{"compound": "Co_Si at the CoSi₂(111)/β-Si₃N₄(0001) coincidence interface (Si-terminated CoSi₂)", "system": "1 antisite/0.49 nm², 4:1 surface-cell match, twist angle 0°, strain in Si₃N₄ of -1.2% and -1.2%", "method": "DFT (PBEsol)", "remark": "not checked against measurements; an idealized interface, with no sites tried inside the Si3N4; the antisite atom relaxes over 1 Å off that site", "segregation energy at the most stable site, relative to a substitutional site in bulk CoSi₂ (negative = favorable segregation) [eV]": -0.44}
{"compound": "gaseous Ir(MeCp)(CO)2", "system": "name: dicarbonyl(methylcyclopentadienyl)iridium", "method": "ωB97M-V//ωB97X-D3(BJ)", "C-centred 2p character of the orbital holding the additional electron in the structurally relaxed anion [%]": 42, "Ir-centred 5d character of the orbital holding the additional electron in the structurally relaxed anion [%]": 25, "O-centred 2p character of the orbital holding the additional electron in the structurally relaxed anion [%]": 12, "C-centred 2s character of the orbital holding the additional electron in the structurally relaxed anion [%]": 11, "contribution from outside the free atoms' occupied shells to the extra electron's orbital in the optimised anion [%]": 8, "r_rms (added-electron orbital, anion at its optimized geometry) [angstrom]": 2.3}
{"compound": "H/Si(100)-(2×1) at 1 ML coverage (one H on each dimerized Si)", "system": "band of the symmetric C-H stretch of CH3 bonded to C (one mode per cell) at the reacting site after the step Si-H* + Si(nPr)Cl3 → Si-Si(nPr)Cl2* + HCl, 1.2 nm² supercell", "method": "r²SCAN+rVV10", "remark": "not checked against measurements; this method's intensities are noisy on Si and Ge, and weak ones by twofold or more; the product may have lower forms", "surface-normal component of the infrared intensity per cell [km/mol]": 8.6}
{"compound": "substitutional Hf at the Ta site 4.2 Å below the Si-terminated TaSi₂(101̄2) surface", "method": "rev-vdW-DF2", "remark": "this method missed its lab check on pure metals", "substitution energy of Hf for Ta relative to bulk Hf and bulk Ta [eV]": -0.03}
{"compound": "the aqueous cleavage of the Hf-N bond of Hf(OH)3-NHHf(OH)3 (a cluster model of the oxidised surface of a nitride of Hf) by HF", "system": "3 further explicit waters, etchant at 1 mol/L, a path on which the metal first binds the new group", "method": "ωB97M-V/SMD//B3LYP-D4", "remark": "this method missed its lab check; no saddle was found, so a constrained structure stands in for it; includes the metal's uptake of water; the metal may hold too few waters; forms with a further bridge, which can be much lower, were left out", "electronic energy of TS2 (Hf-N bond cleavage) relative to the separated reactants [kJ/mol]": -211.8}
{"compound": "bare Ir(111)", "system": "surface Ir atom (bonded to 9 Ir, and to Cl and Al of the adsorbate; 0.1 Å above the adsorbate-free surface's top heavy atom) beside intact adsorbed AlMe2Cl, coverage 0.98 per nm²", "method": "r²SCAN+rVV10", "remark": "partly dissociated, with a bond stretched by over 18%", "lower end of the Ir–Ir bond-length range [angstrom]": 2.70, "Ir-Ir bond length (max) [angstrom]": 2.81, "substrate–adsorbate bond distance d(Ir–Cl) [angstrom]": 2.48, "substrate–adsorbate bond distance d(Ir–Al) [angstrom]": 2.94}
{"compound": "the gas-phase reaction BCl3(OMe2) → BCl3 + Me2O", "method": "a collision-limit estimate on ωB97M-V//PBE0-D3(BJ)", "remark": "not checked against measurements", "log10 of the upper-bound first-order rate constant (s⁻¹) in the high-pressure limit at 200 °C": 12.3}
{"compound": "Ni2Al3", "space_group": "P-3m1", "system": "Si on Al's site, the 2d Al site", "method": "DFT (PBEsol)", "remark": "not checked against measurements", "formation energy relative to the most stable Si site in the extreme Ni-rich limit, where a native defect has zero formation energy [eV]": 0.05, "formation energy relative to the most stable Si site in the extreme Al-rich limit, where a native defect has zero formation energy [eV]": 0.08, "formation energy relative to the most stable Si site, at the midpoint of the chemical potential range [eV]": 0.05}
{"compound": "osmium (Os)", "space_group": "P6₃/mmc, no. 194", "method": "RPBE + Boltzmann transport with electron-phonon scattering", "remark": "the same calculation in r2SCAN missed its lab check on Hall coefficients for a constant mean free path", "normal Hall coefficient at 295 K (low field along a, negative for n-type conduction) [×10⁻¹⁰ m³/C]": 1.31, "initial slope dρ_H/dB of the ordinary Hall resistivity at 295 K for B ∥ c (negative if electron-like) [×10⁻¹⁰ m³/C]": 0.951, "low-field ordinary Hall constant at 295 K, averaged over field directions (positive if hole-like) [×10⁻¹⁰ m³/C]": 1.19, "phonon-limited Hall mobility at 295 K from direction-averaged transport coefficients [cm²/Vs]": 15}
{"compound": "gaseous RuCpMe(CO)", "system": "name: carbonyl(cyclopentadienyl)(methyl)ruthenium", "method": "r²SCAN-D4//ωB97X-D3(BJ)", "remark": "not checked against measurements", "vertical IP [eV]": 7.56, "adiabatic ionization energy [eV]": 7.19, "vertical first electron affinity [eV]": 0.91, "EA_adiab [eV]": 1.41, "vertical electron detachment energy of the anion [eV]": 1.71}
{"compound": "bare W(110) slab", "system": "reaction SiH2(NEt2)2 → SiH(NEt2)2* + H* (SiH2(NEt2)2 = bis(diethylamino)silane) at a full inhibitor layer of butanethiol (bound by BuSH → C4H9* + S* + ½ H2; 2.7 per nm²), less one molecule per cell,, 1.48 nm² surface unit cell", "method": "optB88-vdW//r²SCAN+rVV10", "remark": "not checked against measurements", "reaction energy before product desorption, relative to the separated reactants [eV]": -2.84}
{"compound": "bixbyite yttrium(III) oxide", "system": "substitutional Pt impurity at the Y site, Wyckoff 24d, CN = 6 (O), d_avg = 2.28 Å", "method": "hybrid DFT (HSE06)", "shortest Pt–O bond length, q = 0 [angstrom]": 2.05, "off-center displacement of Pt (charge state 0) [angstrom]": 0.14, "shortest Pt–O bond length, q = -1 [angstrom]": 2.00, "off-center displacement of Pt (charge state -1) [angstrom]": 0.85, "shortest Pt–O bond length, q = -3 [angstrom]": 2.01, "off-center displacement of Pt (charge state -3) [angstrom]": 1.33}
{"compound": "the gas-phase ion-pair formation e⁻ + LaMe2(OH) → LaMe(OH)⁺ + CH3⁻ + e⁻", "method": "PBE0-D3(BJ)//ωB97X-D3(BJ)", "remark": "not checked against measurements", "thermochemical threshold at 0 K [eV]": 7.72}
{"compound": "the gas-phase reaction Si2Cl6 → SiCl4 + SiCl2", "method": "CCSD(T)//PBE0-D3(BJ)", "remark": "the same calculation in ωB97M-V missed its lab check on main-group barriers", "enthalpy of activation at 298 K for a single step [kJ/mol]": 199.7}
{"compound": "step Mo(CO)₆* + O* → Mo(CO)₅* + CO₂* on Mo(110) with a preadsorbed O coverage of 9.1 nm⁻²", "system": "1.75 nm² surface supercell", "method": "harmonic transition-state theory on optB88-vdW//rev-vdW-DF2", "remark": "the same calculation in rev-vdW-DF2 missed its lab check on clean surfaces' barriers; the barrier may be too high, as the path starts above the reactants' lowest state; the saddle has no imaginary mode on a rigid slab; may be too fast, as any rise to the separated fragments isn't counted", "log10(kf/s⁻¹) at 200 °C, per site at unit coverages": -13.2, "log10(kf/s⁻¹) at 300 °C, per site at unit coverages": -8.8, "log10(kf/s⁻¹) at 400 °C, per site at unit coverages": -5.7}
{"compound": "PSG with a 1:8 P:Si atomic ratio (modeled as Si₃₂P₄O₇₄)", "system": "reaction P-O + H2 → P-H + H-O of one molecule with one P-O bond, for cleavage of one 1.58 Å bond chosen for its low final-state energy, with attack on P bound to 4 O and the leaving O bridging 1 P and 1 Si at 147°", "method": "r²SCAN on r²SCAN+rVV10 geometries", "remark": "barely checked against measurements; the glass is a bond-switching model; probably about 0.2 eV too low, to judge by coupled cluster on molecules; the highest of 2 saddles; the H passes by way of another atom; a higher saddle may lie on the way", "energy of the activated complex relative to the free gas and the bare glass [eV]": 2.20, "ΔE‡ relative to the molecule's lowest minimum beside the bond [eV]": 2.14}
{"compound": "substrate-free ZrO₂ film with a thickness of 5 cation layers, cut parallel to the (111) plane of the polar Pca21 crystal", "system": "c-axis polarization, 4 H₂O added to each side of the slab, in-plane cell area 46 Å²", "method": "one-shot HSE06 on r²SCAN+rVV10 orbitals and geometries", "remark": "not checked against measurements; some molecules are loosely bound and turn easily; sensitive to the arrangement of H; the k-mesh can miss a band edge", "bulk-referenced electron affinity (positive polarization face) [eV]": 0.32, "electron affinity (EA) based on the bulk conduction band edge, on the face with negative polarisation charge [eV]": 3.40}
{"compound": "β-Si₃N₄(0001) covered with NH₂ (6.0 nm⁻²) and NH (6.0 nm⁻²)", "system": "band of the rock of NH2 bonded to Si (4 modes per cell) at the reacting site before the step N-H* + Hf(MeCp)2Me(OMe) → N-Hf(MeCp)2(OMe)* + CH4, 1.5 nm² supercell", "method": "r²SCAN+rVV10", "remark": "not checked against measurements", "surface-normal component of the infrared intensity per cell [km/mol]": 5.7}
{"compound": "bare Ru(0001) slab", "system": "methoxo(methyl)bis(methylcyclopentadienyl)hafnium adsorbed on a full inhibitor layer of acetic acid (bound by AcOH → C2H3O2* + ½ H2; 7.6 per nm²), 1.57 nm² surface unit cell", "method": "transition-state theory on r²SCAN+rVV10", "remark": "not checked against measurements; with estimated vibrations", "log10 of the molecular desorption rate constant in s⁻¹ at 150 °C": 12.8}
{"compound": "IrCl(ads) → Ir(ads) + Cl(ads) on mixed Al/Ir-terminated IrAl(110)", "method": "RPBE//rev-vdW-DF2", "activation energy (Ea) relative to the adsorbed reactant state [eV]": 0.83}
{"compound": "methylated amorphous SiO2 (a model of SiOCH), with 2.8 Si-CH3 and 1.4 OH per nm²", "system": "reaction OH* + HCOOH → O2CH* + H2O, 1.45 nm² cell", "method": "rev-vdW-DF2//r²SCAN+rVV10", "remark": "not checked against measurements; one patch of a glass that a learned potential made; the slab may have a lower form", "reaction energy before product desorption, relative to the separated reactants [eV]": -0.20, "ΔE_rxn (separated reactants → separated products) [eV]": 0.12, "desorption energy E_des of the gas-phase product [eV]": 0.32}
{"compound": "reaction NH* + O* → OH* + N* on Al-terminated Al₃Ta(110)", "method": "rev-vdW-DF2", "remark": "this method missed its lab check", "energy barrier measured from the isolated adsorbed reactants [eV]": 1.13}
{"compound": "pair of neutral Sr and Hf atoms in vacuum", "system": "lab energies for Hf on stationary Sr, classical scattering off the repulsive wall of the lowest electronic state found", "method": "scalar-relativistic r²SCAN", "remark": "not checked against measurements", "stopping cross section due to elastic nuclear collisions at 304 eV [eV Å²]": 682, "stopping cross section due to elastic nuclear collisions at 911 eV [eV Å²]": 1300, "stopping cross section due to elastic nuclear collisions at 3037 eV [eV Å²]": 2430, "stopping cross section due to elastic nuclear collisions at 9111 eV [eV Å²]": 4050}
{"compound": "(0001)-oriented wurtzite Al₀.₆₇Sc₀.₃₃N between shorted (110)-oriented molybdenum electrodes", "system": "8 cation planes thick, ordered alloy with zigzag chains of the rarer cation, bcc Mo strained to fit the film, abrupt single-domain model, with 1 N added for each outermost cation at its top interface, at the bottom electrode", "method": "PBEsol with a finer k-mesh on r²SCAN+rVV10 geometries", "remark": "the same calculation in r2SCAN+rVV10 missed its lab check; an electrode reconstructed; includes any change in the interface's bonding", "change in the interfacial barrier EC − EF on ferroelectric switching (P away from minus toward the electrode) [eV]": -0.17}
{"compound": "rutile TiO2 with 1 N for O and 1 interstitial H in 16 formula units", "system": "lowest arrangement found, stress-free, space group Cm, the ideal rutile cell's axes a ≤ b, single domain at 0 K and fixed strain", "method": "DFT (LDA)", "remark": "the same calculation in r2SCAN+rVV10 missed its lab check; the rutile cell can't hold a distortion that may lower it; undoped rutile TiO2 comes out much too soft", "smallest principal static dielectric constant εs,min": 119, "second-largest principal static dielectric constant": 172, "static dielectric constant κ along the highest-permittivity principal axis": 256}
{"compound": "polar orthorhombic (Pca21) ZrO₂ with Ba on 3.12% of the cation sites and compensating vacancies on 1.56% of the O sites", "system": "(001)-oriented film at +3% biaxial strain, single Zr₃₁BaO₆₃ special quasirandom structure, lowest unconstrained polarization-switching path found for 32 formula units", "method": "r²SCAN+rVV10", "remark": "not checked against measurements", "activation barrier for ferroelectric switching [meV per formula unit]": 38.0}
{"compound": "zinc-blende indium(III) phosphide", "system": "substitutional Si impurity at the In site, charge state +1, free-carrier scattering neglected", "method": "PBEsol (partly with r²SCAN force constants) + T-matrix and Boltzmann transport", "remark": "the same calculation in r2SCAN missed its lab check on dopants that give free carriers; the defect's scattering is probably a little low", "lattice thermal conductivity κL (300 K, 1e17 defects/cm³) [W/(m K)]": 51.0, "lattice thermal conductivity at 300 K for a defect concentration of 1 × 10¹⁸ cm⁻³ [W/(m K)]": 50.3, "lattice heat conductivity for 1 × 10¹⁹ defects per cubic centimeter at 300 K [W/(m K)]": 44.4, "κph (T = 300 K, N_def = 1 × 10²⁰ cm⁻³) [W/(m K)]": 26.2, "κph (T = 300 K, n_def = 1 × 10²¹ cm⁻³) [W/(m K)]": 11.0}
{"compound": "Cu native-oxide surrogate, Cu₂O(100) with 5.6 bridging OH per square nanometer", "system": "bis(cyclopentadienyl)dimethylhafnium adsorbed, 1.43 nm² surface unit cell", "method": "r²SCAN+rVV10", "remark": "not checked against measurements", "energy of molecular adsorption, with negative values meaning bound [eV]": -0.97}
{"compound": "Co_6 cluster on the clean MgO(100) surface", "system": "lowest-lying isomer found, unreacted with the support", "method": "r²SCAN+rVV10", "remark": "this method missed its lab check", "cluster binding energy per atom vs. separated adatoms on the surface (positive = bound) [eV]": 1.32, "E_detach (one atom to an isolated adatom) [eV]": 1.77, "per-atom atomization energy of the supported cluster, to free atoms and the bare surface [eV]": 2.92, "splitting energy into 4-atom + 2-atom adsorbed clusters [eV]": 2.87, "splitting energy into 3-atom + 3-atom adsorbed clusters [eV]": 3.36}
{"compound": "the gas-phase insertion CuCl + SiH2 → Cu(SiH2Cl)", "method": "ωB97X-D3(BJ)", "Hirshfeld atomic charge q(Cu) in the product [e]": 0.25, "Hirshfeld atomic charge q(Si) in the product [e]": 0.08}
{"compound": "MoOF₄ + NH₃ → Mo(NH₂)(OH)F₄ (addition, gas phase)", "method": "r²SCAN-D4//ωB97X-D3(BJ)", "remark": "not checked against measurements", "enthalpy change of the reaction at 298 K [kJ/mol]": 40.9}
{"compound": "amorphous In-Ga-Zn-O (In:Ga:Zn = 1:1:4)", "system": "Zn atom (bonded to 6 O; 3.29 Å from the defect) at an O vacancy (charge 0; the missing O was bonded to 1 In and 3 Zn; nearest metals Zn at 1.5 Å, Zn at 1.7 Å, Zn at 1.8 Å, In at 2.3 Å and Zn at 3.3 Å)", "method": "LAK on r²SCAN geometries", "remark": "such values missed their lab check; a learned potential made the glass", "⁶⁷Zn quadrupolar coupling constant C_Q [MHz]": 14.4}